First-principles data

| Formula | Space group | Case | Functional | Remark | Magnetic moment per atom [Bohr magnetons per atom] |
|---|---|---|---|---|---|
| Mn2PtPdNi2 | P4/mmm | at 4 GPa | LDA (VWN) | - | 1.41 |
| Ba₂LaCoO₆ | Fm3̄m | +2% biaxial strain in the (001) plane | GAM | doubtful: this method may have relaxed the cell to another structure than the given one | 0.20 |